Within r²SCAN, an O atom (bonded to 2 In, 1 Ga and 1 Zn; 2.91 Å from the defect) at an O vacancy (charge 0; the missing O was bonded to 3 In; nearest metals In at 1.7 Å, In at 1.8 Å, In at 2.1 Å, Zn at 3.1 Å and In at 3.2 Å) in amorphous InGaZnO4 (remark: such values missed their lab check; a learned potential made the glass) is found to have a ¹⁷O quadrupolar coupling constant C_Q of 1.95 MHz and an asymmetry parameter η of the electric field gradient tensor of 0.72.
Within LAK on r²SCAN geometries, an O atom (bonded to 2 In and 1 Ga at 1.95 to 2.07 Å) in amorphous In-Ga mixed oxide with a molar In-to-Ga ratio of 1:1 (sample 1, generated by quenching, no defect introduced) (remark: such values missed their lab check; a learned potential made the glass) is found to have a ¹⁷O quadrupolar coupling constant C_Q of 5.20 MHz.
Within LAK on r²SCAN geometries, an O atom (bonded to 3 In and 1 Ga; 3.46 Å from the defect) at an O vacancy holding two H (charge +2; as one H on metal and a hydroxyl; the missing O was bonded to 3 In; nearest metals In at 1.8 Å, In at 2.5 Å, In at 2.7 Å, Zn at 3.3 Å and In at 3.5 Å) in non-crystalline In–Ga–Zn oxide with [In]:[Ga]:[Zn] = 3:1:1 (remark: such values missed their lab check; a learned potential made the glass) is found to have a ¹⁷O quadrupolar coupling constant C_Q of -2.40 MHz.
Within LAK on r²SCAN geometries, an O atom (bonded to 1 In and 3 Zn; 3.10 Å from the defect) at an O vacancy (charge 0; the missing O was bonded to 1 In, 1 Ga and 2 Zn; nearest metals Ga at 1.7 Å, In at 1.9 Å, Zn at 2.4 Å, Zn at 2.9 Å and Zn at 2.9 Å) in non-crystalline In–Ga–Zn oxide with [In]:[Ga]:[Zn] = 3:1:2 (remark: such values missed their lab check; a learned potential made the glass; includes a lasting rearrangement of the glass) is found to have a ¹⁷O quadrupolar coupling constant C_Q of -1.95 MHz.
Within r²SCAN, an O atom (bonded to 1 In and 3 Zn at 1.93 to 2.14 Å) in amorphous In-Ga-Zn oxide (In:Ga:Zn = 1:3:6) (defect-free, quenched sample 3) (remark: such values missed their lab check; a learned potential made the glass) is found to have a ¹⁷O quadrupolar coupling constant C_Q of -2.09 MHz and an asymmetry parameter η of the electric field gradient tensor of 0.75.
An O atom (bonded to 1 In, 1 Ga and 2 Zn; 3.90 Å from the defect) at interstitial H (charge -1; as a hydroxyl; nearest metals In at 2.5 Å, Zn at 2.7 Å, In at 2.8 Å, In at 2.8 Å and In at 3.1 Å) in non-crystalline In–Ga–Zn oxide with [In]:[Ga]:[Zn] = 2:1:3 was studied in LAK on r²SCAN geometries (remark: such values missed their lab check; a learned potential made the glass; it may ionize in a larger cell; metals trap two of the electrons, and in HSE06 such forms are almost never as stable as charge +1; includes a lasting rearrangement of the glass), where its ¹⁷O quadrupolar coupling constant C_Q equals 4.24 MHz.
Within HSE06 on r²SCAN geometries, an O atom (bonded to 1 In and 2 Zn; to 1 In and 3 Zn without the defect; 3.06 Å from the defect) at an O vacancy holding one H (charge +1; as H on metal; the missing O was bonded to 3 In and 1 Zn; nearest metals Zn at 2.0 Å, In at 2.1 Å, In at 2.2 Å, In at 2.7 Å and Zn at 2.8 Å) in amorphous In-Zn mixed oxide with a molar In-to-Zn ratio of 1:3 (remark: such values missed their lab check; a learned potential made the glass) is found to have a ¹⁷O quadrupolar coupling constant C_Q of 4.80 MHz.
Within r²SCAN, an O atom (bonded to 2 Ga and 1 Zn; 3.61 Å from the defect) at an O vacancy (charge +2; the missing O was bonded to 1 In and 2 Ga; nearest metals Ga at 2.6 Å, In at 2.7 Å, Ga at 2.8 Å, Zn at 3.3 Å and Ga at 3.3 Å) in amorphous In-Ga-Zn oxide (In:Ga:Zn = 2:1:2) (remark: such values missed their lab check; a learned potential made the glass) is found to have a ¹⁷O quadrupolar coupling constant C_Q of 4.37 MHz and an asymmetry parameter η of the electric field gradient tensor of 0.41.
Within LAK on r²SCAN geometries, an O atom (bonded to 1 In, 1 Ga and 1 Zn; 2.66 Å from the defect) at interstitial H (charge +1; as a hydroxyl; nearest metals Ga at 2.3 Å, In at 2.4 Å, Ga at 2.5 Å, Ga at 2.8 Å and In at 3.0 Å) in non-crystalline In–Ga–Zn oxide with [In]:[Ga]:[Zn] = 2:1:1 (remark: such values missed their lab check; a learned potential made the glass) is found to have a ¹⁷O quadrupolar coupling constant C_Q of -4.35 MHz.
Within HSE06 on r²SCAN geometries, an O atom (bonded to 3 In and 1 Ga at 1.82 to 2.46 Å) in amorphous In-Ga-Zn oxide (In:Ga:Zn = 10:1:1) (defect-free, quenched sample 1) (remark: such values missed their lab check; a learned potential made the glass) is found to have a ¹⁷O quadrupolar coupling constant C_Q of 3.64 MHz.
Within r²SCAN with semicore states, an O atom (bonded to 4 Zn at 1.91 to 2.01 Å) in amorphous In-Zn oxide (In:Zn = 1:2) (defect-free, quenched sample 2) (remark: such values missed their lab check; a learned potential made the glass) is found to have a ¹⁷O quadrupolar coupling constant C_Q of 1.80 MHz.
Within LAK on r²SCAN geometries, an O atom (bonded to 3 In at 2.04 Å) in amorphous In-Ga mixed oxide with a molar In-to-Ga ratio of 3:1 (sample 1, generated by quenching, no defect introduced) (remark: such values missed their lab check; a learned potential made the glass) is found to have a ¹⁷O quadrupolar coupling constant C_Q of 4.36 MHz.